Simulation summary

SrPbCdO2Br2 in Cm, monoclinic | r²SCAN | maximum phonon frequency 558 cm⁻¹ | maximum longitudinal phonon frequency at the Gamma point 558 cm⁻¹ | phonon band centre 176 cm⁻¹ | TD derived from the average phonon frequency 337 K | max. phononic bandgap width 84 cm⁻¹ | energy of zero-point lattice vibrations 32.7 meV per atom
Cs2MgH4 in I4/mmm | r²SCAN | maximum phonon frequency 1151 cm⁻¹ | maximum longitudinal phonon frequency at the Gamma point 1101 cm⁻¹ | phonon band centre 489 cm⁻¹ | TD derived from the average phonon frequency 938 K | max. phononic bandgap width 245 cm⁻¹ | energy of zero-point lattice vibrations 90.9 meV per atom